Simulation summary

[HSE06 on r²SCAN geometries] amorphous InGaZnO4 of low density (4.75 g/cm³), O atom (bonded to 2 In and 1 Ga; to 3 In and 1 Ga without the defect; 2.60 Å from the defect) at an O vacancy (charge +2; the missing O was bonded to 1 In, 1 Ga and 1 Zn; nearest metals Ga at 2.1 Å, In at 2.5 Å, Zn at 2.5 Å, In at 3.3 Å and Ga at 3.4 Å) (remark: such values missed their lab check; a learned potential made the glass): quadrupole coupling C_Q of ¹⁷O = 5.77 MHz